{"compound": "Al2Ga4O9", "space_group": "C2/m, monoclinic", "system": "carriers: electrons", "method": "HSE06", "effective mass m* of electrons along the axis of largest mass from the HSE06 hybrid functional [mₑ]": 0.55, "assured electron density-of-states effective mass (HSE06) [mₑ]": 0.37, "HSE06 minimum direct CB1–CB2 splitting near the CBM [eV]": 0.79, "minimum vertical separation between the two lowest conduction bands near the CBM (HSE06, up to 5 eV) [eV]": 0.79}
{"compound": "ScGa2RhO6", "space_group": "P21/m", "system": "carriers: electrons", "method": "HSE06", "remark": "or more", "effective mass m* of electrons along the axis of largest mass from the HSE06 hybrid functional [mₑ]": 50}